Computed values

When tetragonal Hf-Nb-Al compound Hf2NbAl (P4/mmm, #123) is calculated with r2SCAN meta-GGA, the lattice parameter a is 4.418 Å and the lattice constant c is 3.949 Å.
When the (100) face of orthorhombic antiperovskite Sr3SiO (3.5 Å film) is calculated with r2SCAN meta-GGA, the CBM depth below vacuum is 2.24 eV.
When Bi_Ta in tetragonal Hf-Ta-Mn compound Hf3TaMn4 (P4/mmm, #123) (1 in 4) is calculated with DFT (PBEsol), the spin polarization near the Fermi level is -44.83 % and the maximum site-projected spin moment is 0.773 μB.
When Fe_Co in tetragonal Mn-Co-Ni compound MnCoNi2 (P4/mmm, #123) (25% Fe) is calculated with DFT (PBEsol), the lattice parameter a is 3.467 Å, the lattice constant c is 3.544 Å and the mean dopant-site bond length (CN = 12) is 2.477 Å.
When neutral Pd_La in tetragonal lanthanum palladium indium silicide (La2Pd3InSi4) (P-4m2, #115) (30-atom cell) is calculated with DFT (PBEsol), the DOS within ~0.4 eV of EF is 0.375 states/eV per atom.
We ran M06-SX on tetragonal Zr-Ni-Al compound ZrNi2Al5 (I4/mmm, #139) and found that its DOS within ~0.4 eV of EF is 0.186 states/eV per atom.
When tetragonal AGS is calculated with HSE06 hybrid DFT, the lattice parameter a is 5.765 Å, the lattice constant c is 10.46 Å, the ρ is 4.619 g cm⁻³, the mean distance to the closest neighbouring atom is 2.359 Å and the average nearest-neighbor distance around S (CN = 4) is 2.429 Å. Measurements on it find a = 5.755, c = 10.28 Å (chalcopyrite, 298 K) and a density of 4.7 g/cm³.
When cubic Mo-Cr-Mn-Al compound MoCrMnAl (F-43m, #216) is calculated with DFT-LDA, the average volume per atom is 12.4 Å³/atom.